We ran rev-vdW-DF2 on bond scission in SiCl₄* yielding SiCl₃* + Cl* on Si-terminated NiSi₂(111) after adsorption of an additional 13.0 Si atoms nm⁻² (lateral cell area: 1.15 nm²) (remark: not checked against measurements; the surface itself rearranges) and found that its ΔE_rxn (species adsorbed separately) is -0.99 eV. We ran r2SCAN+rVV10//rev-vdW-DF2 on the surface dissociation step CH₂C(CH₂)NH* + * → CH₂C(CH₂)N* + H* on Hf/N-terminated HfN(100) (remark: not checked against measurements) and found that its ΔE_rxn (species adsorbed separately) is -0.06 eV. We ran rev-vdW-DF2 on the surface dissociation step CH₃CNC(CH₂)CH₂* + * → CH₂C(CH₂)NCCH₂* + H* on Co/Si-terminated CoSi₂(110) (remark: not checked against measurements; the surface itself rearranges) and found that its ΔE_rxn (species adsorbed separately) is 0.21 eV. When the reaction CH3CH2I* → CH3CHI* + H* on Ir(111) precovered with 3.1 acac per nm² (1.61 nm² cell, acac: acetylacetonate) is calculated with optB88-vdW//rev-vdW-DF2 (remark: not checked against measurements; the layer rearranges into a higher form than its reference, and a lower one may exist; the layer rearranges into a lower form than its reference; the layer has a lower arrangement that the search missed; the search may have missed a lower arrangement of the layer), the ΔE_rxn (species adsorbed separately) is 0.97 eV. We ran rev-vdW-DF2 on the reaction Cu(CH3C(O)CHC(CH2)O)(acac)* → Cu(acac)* + CH3C(O)CHC(CH2)O* on Al/Cu-terminated θ-CuAl2(101) (acac: acetylacetonate) (remark: this method puts whole depositions too far uphill) and found that its ΔE_rxn (species adsorbed separately) is -0.57 eV. We ran rev-vdW-DF2//r2SCAN+rVV10 on the etch step *RuO2 + *F → RuO2F(g) (the Ru is an adatom, and takes F from the terrace) on Ru(10-10) with its terrace covered by 9.8 F per nm² (A = 0.92 nm² per surface cell) (remark: not checked against measurements; its electronic state is in doubt; r2SCAN+rVV10's magnetism here may be an artefact) and found that its ΔE_rxn (to adsorbed products) is 0.02 eV and its ΔE_reaction (product adsorbed, most stable form found) is -0.40 eV. When CH₃* + SiF₂* formation from SiF₂CH₃* on the (210) plane of HfSi with a terminating Si layer (unit cell edges b < c < a) is calculated with RPBE//rev-vdW-DF2 (remark: not checked against measurements), the ΔE_rxn (species adsorbed separately) is 0.92 eV. We ran RPBE//rev-vdW-DF2 on the reaction CH3N(CH2)NH* → CH3N(CH)NH* + H* on Pt(111) (remark: not checked against measurements) and found that its ΔE_rxn (species adsorbed separately) is -0.27 eV.